Simulation summary

Q: What does r²SCAN give for Li at an interstitial site (Liᵢ) in Mo₈Ga₄₁ [R3̄]?
A: The change of the cell's net moment with one Li atom added is 0.00 μB.

Q: What does r2SCAN+rVV10 give for a (001)-oriented surface of ordered In₀.₅Ga₀.₅Bi [I4̄2d]?
A: The surface energy is 0.6 J/m2.

Q: What does r²SCAN give for A15 V₃Pd?
A: The density is 7.79 g/cm³, the energy above competing phases is 2 meV/atom, the cohesive energy is 4.67 eV/atom and the states at Fermi level is 0.86 per eV per atom.

Task: estimate the r²SCAN result for a (011̄1)-oriented surface of BaZn₂As₂ [P3̄m1].
Answer: surface energy 0.3 J/m2

Q: What does LDA give for MoRu3 [P-6m2]?
A: The net moment is 0.0 μB/atom.

Q: What does r²SCAN give for MnPd3Cu4 [Immm]?
A: The volume is 13 Å³/atom.

Task: estimate the r²SCAN result for a (111)-oriented surface of yttrium metaborate (YB₃O₆) [C2].
Answer: surface energy 0.7 J/m2

Q: What does G0W0 from r2SCAN give for ZrSnO₄ [Cmmm] (start: r²SCAN)?
A: The least direct gap by G0W0 from r2SCAN is 4.35 eV and the excess of the least direct gap over the band gap by G0W0 from r2SCAN is 0.00 eV.

Task: estimate the r2SCAN+rVV10 result for Er₄PdTe₃ [Cmmm].
Answer: elongation of the equilibrium shape 1, flatness of the equilibrium shape 1.02, share of the equilibrium shape on its main form of face 56 %, mean surface energy of the equilibrium shape 0.80 J/m², formation energy of a 5 nm particle -1.154 eV per atom and sphericity of the equilibrium shape 0.87

Q: What does r²SCAN give for the (0001) surface of Y2PdZn16 [R3m] (remark: on the YZn3 side of (0001), next to Y and Zn)?
A: The energy of CH4's fragments side by side in r2SCAN is -0.03 eV.

Measurements on SiC (F-43m) find a band gap of 2.36 eV (3C, 300 K) and a smallest direct gap of 6.0 eV (3C, 298 K).
Q: What does QSGW with the vertex give for 3C-silicon carbide [F4̄3m]?
A: The band gap by QSGW with the vertex is 2.80 eV and the least direct gap by QSGW with the vertex is 6.13 eV.

Q: What does r²SCAN give for Ta₈Fe [R3̄] (elements: metals)?
A: The energy of the cheapest swap of two unlike atoms is -0.28 eV.

Task: estimate the r2SCAN+rVV10 result for ordered Mg₀.₂₅Hg₀.₅Zn₀.₂₅Te [I4̄].
Answer: shear modulus 15 GPa and Young's modulus 41 GPa

Task: estimate the r²SCAN result for a neutral vacant S site (Va(S)) in Lu₂ZnS₄ [Pnma].
Answer: change of the net moment by a vacancy 0.00 μB

Task: estimate the r²SCAN result for a (110)-oriented surface of LuAu₂ [I4/mmm].
Answer: work function 4.0 eV

Task: estimate the G0W0 from r2SCAN result for Er2Ti2O7 [Fd-3m] (remark: 4f levels left out).
Answer: calculated band gap by G0W0 4.78 eV